Computed values

With r2SCAN+U, we obtain for delafossite CuCoO2 [R-3m, no. 166] (for T = 300 K) a 50% thermal conductivity accumulation frequency of 137 cm-1 and a 90% thermal conductivity accumulation frequency of 286 cm-1.
With r2SCAN+U and HSE06, we obtain for Mg2 Nb1 O6 V1 [R3, no. 146] (remark: signs depend on the cell's orientation) a piezoelectric constant e11 of 0.53 C m⁻², a piezoelectric constant e14 of 0.33 C m⁻², a piezoelectric constant e15 of -0.32 C m⁻², a piezoelectric constant e22 of 0.22 C m⁻², a piezoelectric constant e31 of -0.05 C m⁻² and a piezoelectric constant e33 of 0.91 C m⁻².
Calculations on hole transport in O4 Sc2 Sr1 [Cmcm, no. 63] with HSE06 with spin–orbit coupling yield a Seebeck coefficient S at T = 600 K and doping concentration 1e+18 cm⁻³ of 812 uV/K, a Seebeck coefficient S at T = 600 K and doping concentration 1e+19 cm⁻³ of 614 uV/K, a Seebeck coefficient S at T = 600 K and doping concentration 1e+20 cm⁻³ of 416 uV/K and a Seebeck coefficient S at T = 600 K and doping concentration 1e+21 cm⁻³ of 223 uV/K.
Calculations on Br1 Cs1 F6 [R-3, no. 148] with hybrid DFT (HSE06) yield a high-frequency dielectric constant of 2.35, a refractive index (RI) of 1.53, a Δn of 0.020, a sub-bandgap reflectance of 0.044 and an α_el of 10.6 Å³ per formula unit.